Calculations on ScRh6Sb4 (P-6m2) with r²SCAN yield an imaginary part of the dielectric constant due to interband transitions at 3 eV of 14 and an imaginary part of the dielectric constant due to interband transitions at 5 eV of 8.4.

Calculations on Ba₆BiPo₂I₃ (C2/m) with r2SCAN+rVV10 yield a Fermi-level density of states g(EF) in the presence of SOC of 0.38 per eV per atom.

Calculations on Ag₃InBr₈ (C2/m) with r2SCAN+rVV10 yield an Ag 4d projected DOS at the Fermi level (states/eV per Ag atom) of 0.69, an In 5s projected DOS at the Fermi level (states/eV per In atom) of 0.001, an In 5p projected DOS at the Fermi level (states/eV per In atom) of 0.012 and a Br 4p projected DOS at the Fermi level (states/eV per Br atom) of 0.60.

Calculations on RhPt₂Ag (R-3m) with r²SCAN yield a magnetisation μ0M of 0.19 T and a spin polarisation at the Fermi level of -5 %.

With r²SCAN, we obtain for Zr3AsP2 (P63/mmc) a B0 of 137 GPa.

Calculations on KNiPaS₃ (Cmcm) with r²SCAN yield an electron effective mass along the a axis of 4.8 m_e.

With r²SCAN, we obtain for Hf₂TiNiRh₂Al₃ (Amm2) an E_f of -0.80 eV/atom.

With r²SCAN, we obtain for Cr₃Co₃B₄ (Amm2) a 11 component of the elastic stiffness tensor in Voigt notation of 256 GPa, a 12 component of the elastic stiffness tensor in Voigt notation of 133 GPa, a 13 component of the elastic stiffness tensor in Voigt notation of 200 GPa, a 22 component of the elastic stiffness tensor in Voigt notation of 438 GPa, a 23 component of the elastic stiffness tensor in Voigt notation of 124 GPa and a 33 component of the elastic stiffness tensor in Voigt notation of 467 GPa.